Formula & Symmetry & System & experiment & Functional & Remark & Result \\
\hline
CoB & P-6m2 & on the lattice of RuB & - & SCAN & - & average DOS within approximately ±0.2 eV of the Fermi level 0.498 states/eV per atom; mean carrier speed at the Fermi energy 4.539 10⁵ m/s; DOS spin polarization near EF -19.59 %; largest local spin magnetic moment μ_spin 1.151 μ_B \\
ordered Ba2PI0.5Br0.5 & P2/m, #10 & - & - & LAK & - & volume per atom 40.1 Å³ per atom \\
monoclinic Ag2CO3 & - & under 4 GPa pressure & - & DFT-HSE06 & - & calculated Eg^dir 2.718 eV \\
MgB2GeO6 & R-3, #148 & - & - & HSE06+BSE & - & ground-state direct-exciton binding energy 0.844 eV; photon energy of the first optically allowed exciton resonance 5.931 eV; 589 nm refractive index with excitonic contributions included 1.839 \\
Cs2Ti2O5 & C2/m & - & - & DFT-r2SCAN & - & crystal density 4.537 g/cm3; average nearest-neighbour interatomic distance 2.092 Å; unit-cell parameter a 11.41 Å; unit-cell parameter b 3.847 Å; cell parameter along the c axis 7.511 Å; conventional unit cell angle β 101.3 degrees \\
ordered Cs0.2Rb0.2Li0.6Br & Cm, #8 & - & - & WC & - & K0 16 GPa \\
ordered Na0.5Li0.5ZnI3 & Cm, #8 & - & - & r2SCAN+D3(BJ) & doubtful & harmonic mean of the directional hole effective masses 0.796 m0 \\
Ti2AgCu & P4mm, #99 & - & - & DFT-HSE06 & - & average DOS within approximately ±0.4 eV of the Fermi level 0.444 states/eV per atom \\
Sr4N2HBr & R-3m, #166 & - & - & PET-OMAD-S+D3(BJ) (machine-learned potential) & without LO-TO splitting & highest-frequency Γ mode without LO–TO splitting 829 1/cm \\
IrIn2 & C2/m, #12 & ε_biax = +4.5% in the (001) plane, all other strains zero & - & DFT-r2SCAN & without LO-TO splitting & highest-frequency Γ mode without LO–TO splitting 150 1/cm \\
CsNa2LaCl6 & R3, #146 & - & - & HISS & - & K0 14 GPa \\
WAl5 & R32 & +3.6% uniaxial strain along [1-100] & - & SCAN & - & average DOS within approximately ±0.2 eV of the Fermi level 0.238 states/eV per atom \\
ordered Hf0.75Zr0.25S2 & P-3m1, #164 & - & - & HSE06+D3(BJ) & - & calculated Eg 1.50 eV \\
TaGeSi & I4mm, #107 & - & TaGeSi (phase not stated): band gap 0 eV (metallic, no gap) & DFT-HSE06 & - & calculated Eg 0.00 eV \\
LaPtIrGe2 & I-4m2 & - & - & DFT-HSE06 & - & volume per atom 18.6 Å³ per atom \\
NbSe2 & R-3m, #166 & - & NbSe2 (P63/mmc): density 6480 kg/m³, or 6.48 g/cm³ & rVV10 & - & crystal density 5.996 g/cm3; average nearest-neighbour interatomic distance 2.640 Å; unit-cell parameter a 3.512 Å; cell parameter along the c axis 19.51 Å; ⟨dNN⟩ (Nb site, 6-fold coordination) 2.640 Å \\